Computed values

Crystal  Space group  System  measured  Functional  Remark  Result
Mg2Hg8SeS9  P1, No. 1  -  -  r²SCAN+rVV10  -  bulk elastic modulus 27 GPa
ZrVSi  I4/mmm, No. 139  -  -  DFT (r2SCAN)  -  crystallographic density Dx 5.73 g/cm³; energy relative to competing phases 13 meV/atom; crystal binding energy relative to isolated atoms 5.81 eV per atom; N(EF) 0.42 per eV per atom
Na4Sn3GeP4  R3m, No. 160  -  -  r²SCAN+rVV10  -  bulk elastic modulus 37 GPa
CsAlGeO4  P21  -  -  DFT (r2SCAN)  -  crystallographic density Dx 4.07 g/cm³; energy relative to competing phases 13 meV/atom; crystal binding energy relative to isolated atoms 5.25 eV per atom
RhPt4 (121)  I4/m, No. 87  -  -  DFT (r2SCAN)  -  electron work function 5.57 eV
CsZr18Se4S12  Cmm2, No. 35  He at an interstitial site (He_i)  -  DFT (r2SCAN)  -  interstitial helium binding energy -0.02 eV; volume change on inserting one He atom 0.8 Å3; Δμ_tot of the cell upon incorporation of a single He atom 0.00 μB
CrGeTe2  P4/mmm, No. 123  -  -  r²SCAN+rVV10  -  magnetization M 1.00 μB/atom
NiSn (010)  C2/m, No. 12  nonmagnetic calculation  -  DFT (r2SCAN)  -  surface energy 1.13 J m⁻²
Ca3YS4  Pmmm, No. 47  neutral S vacancy (VS)  -  r²SCAN with the RPA's correction  -  RPA-corrected sulfur vacancy formation energy 5.26 eV
LuHf2Re6  R-3m, No. 166  -  -  DFT (r2SCAN)  -  bulk elastic modulus 259 GPa
Al2SiO5  Pnnm  -  density 3.2 g/cm³ (andalusite, 293 K)  DFT (r2SCAN)  -  crystallographic density Dx 3.15 g/cm³; crystal binding energy relative to isolated atoms 6.46 eV per atom
inverse spinel magnesium gallate  Imma, No. 74  -  MgGa2O4 (spinel, Fd-3m): density 5.298 g/cm³ (X-ray density)  hybrid DFT (HSE06)  -  computed Eg^dir 4.55 eV; computed Eg^SOC 4.55 eV; crystallographic density Dx 5.35 g/cm³; energy relative to competing phases 6 meV/atom
PbGe2O6  P-31m  -  -  r²SCAN+rVV10  -  cell volume per atom 10.7 Å^3/atom
Zn4BeS5  I-4m2  (1110) surface  -  band alignment in G0W0 (on r²SCAN's bands)  -  G0W0 ionization potential of the most stable surface 7.32 eV
NH4Mo3S6·NH3  Pm, No. 6  -  -  r²SCAN+rVV10  the magnetic order is undecided  maximum local magnetic moment 0.47 μB; magnetization 0.00 T; abs((N_↑ − N_↓)/(N_↑ + N_↓)) at EF 0.00 %; energy advantage of parallel spin alignment over the best alternative arrangement -1 meV per magnetic atom
barium nickel tantalate (11-21)  P-3m1, No. 164  -  -  r²SCAN+U  -  surface energy 1.16 J m⁻²
Hf2BN  R-3m, No. 166  -  -  DFT (r2SCAN)  -  cell volume per atom 12.4 Å^3/atom
PaCo2Si2  I4/mmm, No. 139  -  -  DFT (r2SCAN)  -  magnetization M 0.23 μB/atom
Cd3TeS2  Fdd2, No. 43  -  -  hybrid DFT (HSE06)  -  computed Eg^dir 1.67 eV
CsTaTeO6  Imma  neutral O vacancy, O-rich  -  hybrid DFT (HSE06)  -  energy of formation 2.41 eV
Ba3Cu2Ge2O3  I4/mmm, No. 139  -  -  r²SCAN+rVV10  -  E_surf for the lowest-energy termination of the most easily formed face 0.65 J m⁻²
YCoAl  Pnma, No. 62  -  -  DFT (r2SCAN)  -  shear modulus 46 GPa; Young's modulus 115 GPa
SrSnGe  Pnma, No. 62  -  -  r²SCAN+rVV10  -  crystallographic density Dx 5.17 g/cm³; energy relative to competing phases 90 meV/atom; crystal binding energy relative to isolated atoms 3.68 eV per atom
zinc orthoborate  Pnnm, No. 58  -  -  DFT (r2SCAN)  -  computed bandgap energy 3.41 eV
KBa2CrTa2O9 (01-12)  P-3m1, No. 164  slab: large  -  the study of adsorption in HSE06 (starting from r²SCAN's structures)  -  adsorption energy E_ads of CO calculated with the HSE06 hybrid functional -0.33 eV
alpha-ferric oxide (01-12)  -  slab: large  -  the study of adsorption in HSE06 (starting from r²SCAN's structures)  -  energy of hydrogen adsorption with the Heyd–Scuseria–Ernzerhof (HSE06) functional -0.73 eV
Nb2AuC  Cmcm, No. 63  -  -  DFT (r2SCAN)  -  magnetization M 0.00 μB/atom
LiBaAgGeS4  P-421m, No. 113  S vacancy (VS)  -  the study of a defect in DD-RSH-CAM (with r²SCAN+rVV10's lattice and size correction)  -  depth of the defect donor level below the conduction band edge (DD-RSH-CAM functional) 2.46 eV; EA − E_VBM of the defect (DD-RSH-CAM) 3.36 eV; DD-RSH-CAM energy separation between the deepest anion vacancy level and the nearer band edge 1.11 eV
Pb21IrV6O28(PO4)7  R3, No. 146  -  -  r²SCAN+rVV10  -  magnetization M 0.00 μB/atom
KSiIO6 (0001)  P312, No. 149  -  -  r²SCAN+rVV10  -  ionisation energy 5.26 eV
Hf5Pt2Cu3In3Sn2  Cm, No. 8  -  -  DFT (r2SCAN)  -  bulk elastic modulus 127 GPa
RbLaIr4Ge2Si2  P4/mmm  -  -  DFT (r2SCAN)  -  magnetization M 0.00 μB/atom